Relaxed structures from a DFT study of interstitial C near the interface of SiO2 on 4H-SiC(1-100)

They can include metastable forms and reference structures, such as a clean host or a free molecule. Learned potentials proposed many of the starting structures, and made any amorphous part.

A periodic cell (C81H4O69Si112, charge -1, net moment 1 μB), relaxed in r2SCAN:
266
Lattice="12.3112 0 0 0 10.0772 0 -0.1149 0.7693 25.09" pbc="T T T"
Si 4.486 5.311 0.184
C 1.418 7.213 0.202
C 4.539 7.22 0.212
H 2.989 10.062 0.186
Si 10.654 5.191 0.29
Si 1.419 5.325 0.284
C 10.579 7.09 0.26
C 7.588 7.472 0.44
C 6.023 4.56 1.015
Si 12.235 2.703 1.145
Si 2.964 2.827 1.126
C 9.085 4.533 1.085
C 12.225 4.592 1.144
Si 2.975 7.794 1.126
Si 12.18 7.793 1.096
Si 6.013 2.689 1.161
Si 9.148 2.705 1.239
C 2.97 4.715 1.182
Si 5.988 7.875 1.206
Si 9.178 7.895 1.22
C 2.977 9.665 1.211
C 6.067 9.733 1.244
C 12.175 9.675 1.184
C 9.17 9.755 1.239
Si 1.432 0.23 2.036
C 1.462 2.128 2.027
C 4.466 2.141 2.035
Si 7.606 0.238 2.123
Si 10.695 0.247 2.119
Si 4.502 0.258 2.062
C 7.577 2.121 2.081
C 10.711 2.127 2.09
Si 6.062 5.245 2.848
Si 9.107 5.247 2.864
Si 12.214 5.239 2.919
Si 2.981 5.285 2.942
C 6.048 7.147 2.938
C 12.202 7.141 2.892
C 2.977 7.173 2.925
C 9.141 7.151 2.945
Si 1.45 2.742 3.813
Si 4.505 2.749 3.811
Si 7.596 2.743 3.831
Si 10.69 2.748 3.839
C 1.444 4.632 3.833
C 4.529 4.635 3.798
C 7.59 4.631 3.791
C 10.661 4.632 3.798
Si 1.433 7.78 3.803
Si 4.513 7.781 3.826
Si 7.6 7.766 3.828
Si 10.687 7.763 3.827
C 1.435 9.67 3.824
C 4.522 9.672 3.837
C 7.612 9.655 3.872
C 10.687 9.655 3.868
Si 2.979 0.215 4.713
Si 6.063 0.217 4.721
Si 9.153 0.213 4.743
Si 12.225 0.216 4.733
C 2.978 2.113 4.71
C 6.054 2.113 4.697
C 9.147 2.112 4.721
C 12.226 2.115 4.72
Si 1.448 5.254 5.607
Si 4.536 5.254 5.579
Si 7.609 5.254 5.577
Si 10.682 5.254 5.582
C 1.449 7.149 5.598
C 4.53 7.149 5.603
C 7.618 7.145 5.603
C 10.697 7.144 5.606
Si 2.986 2.731 6.478
Si 6.072 2.729 6.463
Si 9.16 2.73 6.494
Si 12.226 2.733 6.489
C 2.998 4.621 6.492
C 6.071 4.617 6.463
C 9.155 4.62 6.478
C 12.215 4.622 6.494
Si 2.994 7.766 6.493
Si 6.08 7.768 6.482
Si 9.161 7.767 6.493
Si 12.229 7.767 6.503
C 2.989 9.655 6.494
C 6.08 9.656 6.493
C 9.167 9.656 6.515
C 12.232 9.655 6.509
C 4.536 2.099 7.333
C 1.444 2.102 7.371
C 7.615 2.101 7.357
C 10.702 2.11 7.404
Si 1.455 10.284 7.39
Si 4.537 10.28 7.364
Si 7.624 10.284 7.379
Si 10.706 10.288 7.407
Si 6.082 5.242 8.233
Si 3.011 5.24 8.281
Si 9.169 5.246 8.26
Si 12.221 5.244 8.28
C 3.014 7.135 8.28
C 6.103 7.134 8.25
C 9.175 7.139 8.271
C 12.236 7.137 8.29
Si 1.446 2.713 9.139
Si 4.551 2.719 9.087
Si 7.624 2.721 9.125
C 7.617 4.609 9.097
Si 4.581 7.746 9.149
C 4.556 9.631 9.131
Si 10.713 2.727 9.193
C 1.45 4.603 9.152
C 4.569 4.608 9.168
C 10.69 4.619 9.21
Si 1.473 7.757 9.166
Si 7.639 7.762 9.153
Si 10.697 7.763 9.187
C 1.463 9.644 9.169
C 7.644 9.648 9.152
C 10.724 9.652 9.189
C 3.012 2.061 9.926
C 6.071 2.081 9.963
C 9.159 2.09 10.025
Si 3.023 10.24 10.022
Si 6.094 10.274 10.003
C 12.259 2.108 10.123
Si 9.184 10.285 10.057
Si 12.259 10.281 10.105
Si 7.621 5.243 10.845
Si 1.458 5.243 10.921
C 1.49 7.135 10.944
C 4.636 7.12 10.934
C 7.655 7.141 10.934
Si 4.62 5.226 10.984
Si 10.695 5.264 11.018
C 10.69 7.158 10.992
Si 3.007 2.704 11.627
Si 6.04 2.68 11.718
Si 9.183 2.687 11.798
C 3.009 4.595 11.751
C 9.1 4.564 11.77
Si 3.086 7.706 11.785
Si 6.151 7.805 11.836
Si 12.255 7.768 11.825
C 3.053 9.576 11.803
C 6.116 9.678 11.769
C 9.202 9.699 11.847
Si -0.04 2.756 11.945
C 6.185 4.554 11.86
C 12.246 4.651 11.924
Si 9.156 7.822 11.867
C -0.03 9.631 11.908
C 4.491 2.094 12.593
C 7.578 2.112 12.634
C 1.59 2.048 12.679
C 10.706 2.089 12.729
Si 1.565 10.214 12.737
Si 4.573 10.28 12.662
Si 7.628 10.322 12.687
Si 10.75 10.291 12.81
O 8.684 4.938 13.143
O 3.263 6.94 13.242
O 12.2 7.095 13.321
Si 7.142 4.446 13.523
Si 2.981 5.345 13.461
O 6.374 7.483 13.458
O 8.97 7.549 13.491
Si 0.068 5.497 13.609
H 10.632 2.482 13.753
O 7.285 2.832 13.885
O 2.111 2.538 13.972
Si 3.76 2.779 14.137
H 4.619 9.821 14.064
O 1.552 5.259 14.192
O 7.599 9.694 14.196
O 4.002 4.408 14.321
Si 7.657 8.061 14.335
O 1.807 9.697 14.261
O 10.864 9.817 14.374
O 11.387 5.012 14.775
O 6.671 5.122 14.867
O 4.235 2.06 15.474
Si 1.859 8.961 15.718
O 2.874 7.689 15.841
O 7.702 7.735 15.91
O 0.326 8.478 15.942
Si 11.258 9.333 15.882
Si 11.384 4.598 16.342
O 11.075 3.008 16.419
Si 6.18 5.133 16.406
O 5.174 6.394 16.471
O 10.066 8.482 16.513
O 11.522 0.52 16.838
O 2.36 10.042 16.826
Si 4.258 2.809 16.914
O 5.549 3.748 16.944
Si 4.111 7.514 16.91
O 10.189 5.387 17.049
O 3.021 3.842 17.052
O 0.503 4.854 17.094
O 4.731 9.033 17.076
Si 8.619 8.239 17.195
O 7.51 5.18 17.268
Si 11.773 1.961 17.444
O 1.027 2.343 17.596
Si 1.594 3.853 17.786
Si 3.695 10.111 17.78
O 4.236 1.56 17.938
O 7.994 9.576 17.866
Si 8.891 5.449 18.011
O 8.772 7.058 18.326
O 3.525 7.097 18.355
O 11.185 2.141 18.925
O 9.053 4.276 19.121
O 1.869 4.215 19.33
O 3.394 9.558 19.265
Si 8.245 10.091 19.42
O 9.847 9.717 19.537
O 8.095 1.673 19.593
Si 3.735 8.007 19.711
O 0.004 8.321 19.964
Si 8.676 3.094 20.213
O 5.218 7.874 20.233
O 7.239 9.271 20.362
Si 11.396 2.117 20.535
Si 11.062 9.253 20.505
O 2.521 7.532 20.675
Si 1.28 4.348 20.829
O 0.574 5.81 20.928
O 0.242 3.124 21.044
Si 0.939 7.401 20.959
O 11.711 10.675 21.009
O 9.988 2.675 21.083
O 7.745 3.89 21.27
O 6.851 6.362 21.284
Si 6.547 8.024 21.341
O 10.384 8.287 21.559
O 2.483 4.156 21.933
Si 7.768 5.305 22.09
O 9.223 6.055 22.31
O 7.915 8.31 22.443
O 0.672 7.952 22.464
Si 9.366 7.672 22.634
O 5.473 8.251 22.606
O 2.927 9.028 23.166
Si 2.726 4.54 23.481
O 7.308 4.833 23.602
Si 1.384 8.827 23.603
Si 4.476 8.908 23.627
O 0.713 10.329 23.683
O 4.054 5.47 23.763
O 4.946 10.481 23.762
O 7.599 0.857 23.944
O 10.439 0.869 23.886
O 1.418 5.434 23.883
H 10.672 5.517 23.988
O 10.266 8.166 23.95
Si 6.115 1.108 24.603
Si 11.927 1.069 24.553
Si 9.032 1.216 24.626
O 2.824 3.298 24.573
C 7.599 7.316 24.635
O 5.879 2.711 24.784
O 12.153 2.691 24.761
O 9.054 2.834 24.828
Si 7.442 5.608 25.024

A periodic cell (C81H4O69Si112, charge +2), relaxed in r2SCAN:
266
Lattice="12.3112 0 0 0 10.0772 0 -0.1149 0.7693 25.09" pbc="T T T"
Si 7.658 5.127 0.187
Si 4.495 5.274 0.175
C 1.409 7.152 0.225
C 4.553 7.187 0.153
H 2.988 10.038 0.171
Si 1.45 5.262 0.317
C 7.636 7.113 0.314
Si 10.727 5.152 0.401
C 10.701 7.04 0.414
C 6.074 4.584 0.998
Si 6.055 2.684 1.133
Si 2.989 2.781 1.115
Si 2.992 7.764 1.13
Si 12.261 2.634 1.156
Si 9.147 2.698 1.246
C 12.273 4.527 1.181
C 9.137 4.56 1.16
C 3.008 4.674 1.183
Si 6.009 7.806 1.169
Si 12.246 7.762 1.233
C 2.99 9.629 1.192
C 12.19 9.633 1.185
C 6.102 9.661 1.177
C 9.146 9.673 1.188
Si 9.22 7.814 1.263
Si 4.528 0.216 2.048
C 1.493 2.087 2.026
C 4.511 2.112 2.004
Si 1.456 0.198 2.052
Si 7.611 0.203 2.112
Si 10.691 0.199 2.115
C 7.59 2.095 2.068
C 10.706 2.088 2.072
Si 6.082 5.221 2.887
C 3.005 7.142 2.913
C 6.086 7.122 2.896
Si 9.154 5.22 2.958
Si 12.258 5.199 2.973
Si 3.01 5.252 2.956
C 9.162 7.12 2.962
C 12.251 7.102 2.966
Si 1.479 2.71 3.827
Si 4.532 2.716 3.812
Si 7.612 2.712 3.846
C 1.483 4.599 3.848
C 4.556 4.605 3.798
C 7.611 4.604 3.807
C 10.699 4.599 3.829
Si 4.54 7.761 3.821
Si 7.617 7.752 3.847
C 1.46 9.642 3.826
C 4.548 9.649 3.816
Si 10.708 2.709 3.852
Si 10.718 7.745 3.869
Si 1.478 7.755 3.851
C 7.625 9.635 3.855
C 10.7 9.63 3.86
Si 3.005 0.194 4.722
Si 6.08 0.197 4.731
Si 12.246 0.194 4.743
C 3.008 2.088 4.705
C 6.074 2.089 4.697
C 9.163 2.089 4.72
C 12.247 2.09 4.715
Si 9.166 0.192 4.754
Si 1.476 5.232 5.634
Si 4.557 5.233 5.597
Si 7.625 5.234 5.609
Si 10.708 5.232 5.621
C 1.48 7.127 5.619
C 4.557 7.13 5.587
C 7.633 7.126 5.602
C 10.711 7.123 5.622
Si 3.009 2.712 6.489
Si 6.089 2.712 6.479
Si 9.176 2.714 6.51
Si 12.244 2.715 6.503
C 3.023 4.602 6.499
C 6.088 4.6 6.472
C 9.172 4.603 6.49
C 12.239 4.604 6.507
Si 3.023 7.75 6.508
Si 6.097 7.755 6.495
Si 9.174 7.754 6.514
Si 12.249 7.752 6.524
C 3.011 9.639 6.491
C 6.095 9.64 6.491
C 9.179 9.641 6.513
C 12.247 9.639 6.508
C 4.554 2.085 7.338
C 1.464 2.088 7.368
C 7.631 2.088 7.362
C 10.718 2.097 7.406
Si 1.473 10.272 7.397
Si 4.554 10.268 7.377
Si 7.638 10.273 7.392
Si 10.719 10.276 7.417
Si 3.028 5.231 8.298
Si 6.093 5.233 8.252
Si 9.181 5.237 8.283
Si 12.236 5.235 8.301
C 3.035 7.125 8.282
C 6.116 7.125 8.255
C 9.184 7.13 8.281
C 12.246 7.128 8.299
Si 1.459 2.707 9.147
Si 4.564 2.712 9.099
Si 7.636 2.716 9.14
C 7.629 4.604 9.107
C 4.568 9.624 9.137
Si 10.725 2.724 9.207
C 1.465 4.597 9.158
C 4.581 4.601 9.177
C 10.702 4.615 9.221
Si 4.595 7.74 9.163
Si 1.488 7.753 9.17
Si 7.648 7.758 9.171
Si 10.705 7.759 9.204
C 1.474 9.639 9.169
C 7.653 9.642 9.157
C 10.731 9.648 9.191
C 3.023 2.055 9.926
C 6.084 2.078 9.969
C 9.169 2.088 10.034
Si 3.032 10.235 10.031
Si 6.103 10.272 10.014
C -0.04 2.111 10.126
Si -0.046 10.285 10.107
Si 9.191 10.283 10.067
Si 1.466 5.245 10.931
Si 7.626 5.244 10.86
C 1.501 7.136 10.94
C 4.643 7.12 10.944
Si 4.627 5.227 10.997
Si 10.7 5.269 11.035
C 7.66 7.142 10.951
C 10.693 7.162 11.009
Si 3.013 2.705 11.628
Si 6.048 2.684 11.725
Si 9.189 2.695 11.812
C 3.014 4.594 11.756
C 9.104 4.571 11.784
Si 3.09 7.704 11.794
Si -0.043 7.783 11.817
C 3.052 9.575 11.813
C 6.119 9.681 11.777
C 6.187 4.558 11.868
C 12.251 4.664 11.937
Si 6.153 7.809 11.85
Si 9.156 7.826 11.895
C -0.034 9.642 11.901
C 9.201 9.703 11.856
Si -0.033 2.766 11.956
C 4.498 2.093 12.589
C 7.583 2.125 12.645
C 1.596 2.054 12.68
C 10.713 2.099 12.734
Si 1.555 10.226 12.725
Si 4.574 10.281 12.667
Si 7.628 10.337 12.694
Si 10.744 10.303 12.808
O 8.681 4.954 13.155
O 3.262 6.931 13.248
O -0.056 7.136 13.32
Si 7.139 4.458 13.532
Si 2.981 5.335 13.467
O 6.362 7.501 13.479
O 8.956 7.57 13.527
Si 0.082 5.537 13.611
H 10.638 2.489 13.76
O 7.285 2.846 13.897
O 2.123 2.526 13.978
Si 3.771 2.774 14.129
H 4.61 9.825 14.071
O 1.552 5.244 14.208
O 7.59 9.726 14.209
O 4.008 4.402 14.328
O 1.733 9.714 14.26
Si 7.636 8.097 14.352
O 10.82 9.836 14.381
O 11.362 5.168 14.79
O 6.648 5.143 14.876
O 4.262 2.051 15.466
Si 1.766 8.98 15.699
O 2.786 7.707 15.795
Si 11.191 9.407 15.899
O 7.639 7.82 15.952
O 0.236 8.513 15.987
O 11.098 3.105 16.317
Si 11.373 4.705 16.329
Si 6.137 5.148 16.402
O 5.086 6.381 16.51
O 9.962 8.673 16.618
O 11.513 0.609 16.83
O 2.29 10.052 16.821
Si 4.253 2.816 16.889
Si 4.002 7.504 16.859
O 3.006 3.846 16.982
O 5.542 3.757 16.976
O 0.493 4.933 17.107
O 10.178 5.443 17.108
O 4.65 9.003 17.105
Si 8.512 8.348 17.245
O 7.462 5.26 17.277
Si 11.741 2.072 17.374
O 0.986 2.418 17.654
Si 1.601 3.918 17.742
Si 3.631 10.137 17.74
O 4.197 1.568 17.928
Si 8.842 5.537 18.006
O 7.806 9.636 18.003
O 3.298 7.106 18.289
O 8.708 7.143 18.357
O 11.05 2.325 18.817
O 8.961 4.384 19.163
O 1.967 4.313 19.276
O 3.327 9.593 19.255
Si 8.109 10.238 19.503
Si 3.525 8.022 19.599
O 9.704 9.845 19.572
O 7.986 1.812 19.805
O 12.064 8.261 19.974
O 5.036 7.735 20.109
Si 8.697 3.257 20.315
Si 11.409 2.243 20.387
Si 11 9.453 20.422
O 7.141 9.379 20.546
O 11.839 0.713 20.73
Si 1.34 4.358 20.748
O 2.341 7.638 20.666
O 0.505 5.774 20.844
Si 0.783 7.35 20.843
O 0.295 3.16 20.935
O 10.04 2.744 21.08
Si 6.274 8.087 21.086
O 7.255 6.791 21.293
O 8.034 4.24 21.485
O 10.34 8.868 21.765
O 2.495 4.211 21.9
Si 8.186 5.733 22.104
O 9.765 6.363 22.172
O 0.288 7.758 22.472
O 5.475 8.287 22.518
Si 10.688 7.615 22.65
O 8.08 8.56 23.099
O 2.815 8.824 23.09
Si 2.736 4.528 23.465
Si 1.283 8.715 23.638
Si 4.397 8.867 23.574
O 0.626 10.206 23.617
O 4.08 5.442 23.747
O 7.699 5.659 23.673
O 4.884 10.438 23.726
O 7.568 0.882 23.91
O 10.416 0.877 23.878
O 1.439 5.445 23.878
H 10.701 5.57 24.059
O 10.639 8.216 24.123
C 7.765 8.277 24.16
O 2.824 3.282 24.546
Si 11.912 1.016 24.551
Si 6.066 1.103 24.563
Si 9.009 1.235 24.61
O 5.882 2.714 24.739
O 12.181 2.628 24.758
O 9.017 2.854 24.817

A periodic cell (C81H4O69Si112, charge +1, net moment 1 μB), relaxed in r2SCAN:
266
Lattice="12.3112 0 0 0 10.0772 0 -0.1149 0.7693 25.09" pbc="T T T"
Si 7.621 5.096 0.226
Si 4.506 5.275 0.189
C 1.46 7.178 0.207
C 4.583 7.189 0.167
H 3.015 10.036 0.18
Si 1.462 5.286 0.301
C 10.721 7.024 0.343
C 7.596 7.068 0.338
Si 10.728 5.129 0.357
Si 3.003 2.784 1.119
C 6.055 4.569 1.06
Si 3.017 7.764 1.127
Si 12.274 2.644 1.159
Si 6.07 2.679 1.157
Si 9.168 2.685 1.245
C 9.142 4.539 1.151
C 12.281 4.534 1.171
C 3.012 4.678 1.188
Si 6.038 7.805 1.168
Si 9.236 7.776 1.23
Si 12.269 7.756 1.18
C 3.017 9.631 1.202
C 9.165 9.647 1.193
C 12.209 9.632 1.191
C 6.129 9.667 1.194
Si 1.474 0.194 2.05
C 1.505 2.086 2.03
C 4.522 2.106 2.016
Si 4.55 0.213 2.051
Si 7.637 0.192 2.118
Si 10.711 0.184 2.114
C 7.614 2.084 2.08
C 10.723 2.077 2.081
Si 6.083 5.218 2.902
Si 9.163 5.206 2.942
C 3.024 7.14 2.919
C 6.098 7.119 2.91
C 12.262 7.101 2.939
Si 12.265 5.198 2.955
Si 3.02 5.251 2.956
C 9.183 7.106 2.951
Si 1.491 2.706 3.825
Si 4.544 2.711 3.816
Si 7.63 2.705 3.848
C 1.489 4.596 3.846
C 4.559 4.6 3.815
C 7.623 4.596 3.813
C 10.71 4.59 3.825
Si 1.488 7.748 3.835
Si 7.634 7.74 3.838
Si 4.557 7.755 3.824
C 1.475 9.636 3.828
C 4.565 9.643 3.824
Si 10.723 2.701 3.851
Si 10.735 7.735 3.852
C 7.646 9.624 3.863
C 10.715 9.62 3.864
Si 3.019 0.187 4.72
Si 6.097 0.188 4.729
Si 12.261 0.185 4.739
C 3.018 2.082 4.71
C 6.089 2.082 4.701
C 9.18 2.079 4.727
C 12.261 2.081 4.719
Si 9.184 0.182 4.754
Si 1.485 5.225 5.628
Si 4.565 5.226 5.602
Si 7.639 5.225 5.606
Si 10.72 5.223 5.612
C 1.49 7.12 5.614
C 4.569 7.123 5.596
C 7.649 7.117 5.602
C 10.726 7.114 5.615
Si 3.02 2.704 6.488
Si 6.103 2.703 6.477
Si 9.19 2.704 6.509
Si 12.257 2.706 6.5
C 3.031 4.594 6.505
C 6.099 4.591 6.475
C 9.186 4.594 6.492
C 12.25 4.595 6.507
Si 3.033 7.742 6.505
Si 6.112 7.745 6.492
Si 9.19 7.743 6.508
Si 12.261 7.742 6.517
C 3.023 9.631 6.494
C 6.111 9.631 6.494
C 9.194 9.63 6.517
C 12.26 9.629 6.509
C 4.567 2.076 7.339
C 1.476 2.079 7.371
C 7.644 2.078 7.364
C 10.731 2.087 7.408
Si 1.485 10.262 7.395
Si 4.568 10.258 7.373
Si 7.652 10.262 7.391
Si 10.733 10.265 7.415
Si 3.037 5.221 8.298
Si 6.106 5.222 8.251
Si 9.194 5.226 8.279
Si 12.247 5.224 8.297
C 3.044 7.116 8.284
C 6.129 7.115 8.257
C 9.197 7.12 8.28
C 12.258 7.117 8.297
Si 1.47 2.697 9.146
Si 4.577 2.702 9.097
Si 7.649 2.704 9.138
C 7.641 4.592 9.108
C 4.581 9.614 9.136
Si 10.737 2.712 9.204
C 1.474 4.587 9.162
C 4.593 4.591 9.179
C 10.714 4.603 9.221
Si 1.498 7.742 9.17
Si 4.607 7.73 9.16
Si 7.661 7.746 9.169
Si 10.717 7.747 9.201
C 1.485 9.628 9.17
C 7.666 9.63 9.159
C 10.743 9.636 9.191
C 3.036 2.045 9.926
C 6.096 2.066 9.97
C 9.182 2.075 10.034
Si 3.045 10.225 10.026
Si 6.115 10.26 10.013
C -0.03 2.098 10.126
Si -0.037 10.271 10.106
Si 9.204 10.27 10.067
Si 1.474 5.234 10.933
Si 7.638 5.231 10.858
C 1.508 7.125 10.944
C 4.655 7.109 10.944
Si 4.638 5.216 10.997
Si 10.711 5.256 11.032
C 7.672 7.13 10.951
C 10.704 7.149 11.007
Si 3.025 2.696 11.626
Si 6.059 2.671 11.726
Si 9.201 2.68 11.808
C 3.024 4.584 11.757
C 9.116 4.556 11.781
Si 3.1 7.694 11.791
Si -0.037 7.766 11.823
Si 6.165 7.795 11.85
C 3.064 9.565 11.807
C 6.13 9.668 11.779
C 6.2 4.545 11.87
C -0.053 4.65 11.941
Si 9.169 7.813 11.892
C -0.027 9.627 11.902
C 9.214 9.69 11.858
Si -0.024 2.754 11.951
C 4.508 2.083 12.593
C 7.595 2.108 12.644
C 1.605 2.046 12.671
C 10.724 2.086 12.734
Si 1.564 10.218 12.711
Si 4.583 10.271 12.666
Si 7.64 10.32 12.695
Si 10.756 10.291 12.816
O 8.699 4.936 13.153
O 3.272 6.922 13.245
O 12.245 7.113 13.325
Si 7.158 4.44 13.531
Si 2.986 5.328 13.467
O 6.378 7.484 13.478
O 8.972 7.552 13.523
Si 0.08 5.515 13.623
H 10.65 2.479 13.759
O 7.302 2.828 13.896
O 2.127 2.518 13.969
Si 3.773 2.768 14.13
H 4.618 9.816 14.071
O 1.558 5.239 14.209
O 1.738 9.712 14.242
O 7.603 9.706 14.21
O 4.013 4.396 14.328
Si 7.653 8.075 14.354
O 10.833 9.838 14.394
O 11.368 5.121 14.804
O 6.683 5.121 14.879
O 4.247 2.056 15.475
Si 1.781 8.986 15.683
O 2.808 7.722 15.765
O 7.663 7.786 15.949
Si 11.205 9.39 15.912
O 0.257 8.508 15.975
Si 11.358 4.655 16.348
O 11.092 3.055 16.353
Si 6.139 5.152 16.393
O 5.117 6.409 16.436
O 9.988 8.61 16.601
Si 4.037 7.527 16.817
O 2.3 10.077 16.78
O 11.504 0.573 16.873
Si 4.23 2.827 16.898
O 2.977 3.844 17.014
O 5.512 3.777 16.964
O 0.469 4.904 17.124
O 10.143 5.368 17.118
O 4.664 9.035 17.058
Si 8.544 8.294 17.247
O 7.44 5.248 17.302
Si 11.733 2.035 17.431
O 0.977 2.396 17.692
Si 3.631 10.146 17.715
Si 1.575 3.905 17.789
O 4.195 1.576 17.93
Si 8.825 5.487 18.04
O 7.848 9.58 18.005
O 3.37 7.097 18.239
O 8.729 7.1 18.368
O 11.051 2.285 18.876
O 8.906 4.344 19.207
O 3.297 9.582 19.205
O 1.916 4.316 19.316
O 9.795 9.809 19.533
Si 8.191 10.155 19.508
Si 3.552 8.016 19.557
O 8.001 1.722 19.795
O 12.214 8.318 19.967
O 5.076 7.831 20.052
Si 8.632 3.184 20.334
Si 11.075 9.4 20.433
Si 11.376 2.237 20.463
O 2.449 7.543 20.619
O 7.28 9.259 20.571
Si 1.3 4.399 20.802
O 11.781 0.714 20.861
O 0.526 5.83 20.929
Si 0.877 7.412 20.94
O 0.24 3.199 20.982
O 9.986 2.745 21.119
Si 6.275 8.056 21.093
O 7.038 6.628 21.295
O 7.823 4.067 21.483
O 10.34 8.668 21.645
O 2.492 4.188 21.915
Si 7.886 5.544 22.153
O 9.389 6.249 22.247
O 0.657 7.961 22.445
O 5.546 8.316 22.532
Si 9.785 7.73 22.746
O 8.251 8.513 23.123
O 2.949 8.964 23.124
Si 2.746 4.52 23.474
Si 1.399 8.795 23.604
Si 4.489 8.906 23.601
O 7.403 5.465 23.723
O 0.749 10.304 23.677
O 4.97 10.472 23.737
O 4.094 5.434 23.763
O 10.461 0.833 23.886
O 7.623 0.864 23.907
O 1.449 5.425 23.887
H 10.658 5.463 24.043
O 10.717 8.093 24.016
C 8.064 7.928 24.219
Si 11.96 1.027 24.559
Si 6.141 1.111 24.581
Si 9.056 1.207 24.615
O 2.847 3.273 24.558
O 12.178 2.647 24.766
O 5.942 2.721 24.761
O 9.063 2.825 24.824
